Simulation summary

r²SCAN run on SnGaAg₂Cu₄ [Amm2], (010) plane strained biaxially by +2% finished: atomic volume = 14.8 Å³ per atom
PBE+D3(BJ) run on WPF [P6̄m2] finished: atomic volume = 14.7 Å³ per atom
SCAN run on MoTaN₂ [Imm2] finished: atomic volume = 10.4 Å³ per atom
MACE-MPA-0 (machine-learned potential) run on Co₂Rh [C2/m] finished: atomic volume = 12.3 Å³ per atom